LDA predicts that AgIn2 in R3m (at 1 GPa) has an electronic DOS in a window of about ±0.2 eV centered on the Fermi energy of 0.357 states/eV per atom.
HSE06@PBE gives Zn2GeO4 in I-42d (on the lattice of Zn2SiO4) a calculated VBM–CBM gap of 4.05 eV. In experiments on unstrained Zn2GeO4 (R-3), the band gap is 4.68 eV.
SevenNet-l3i5 (machine-learned potential) gives Al2Ga2GeO8 in No. 8 ([001] axis strained uniaxially by +2%) a mean atomic volume of 10.8 Å^3/atom.
Stillinger-Weber (force field) gives HgSSeZn in No. 156 (biaxial ε∥ = -2.4%, (10-10) plane) a mean atomic volume of 23.3 Å^3/atom.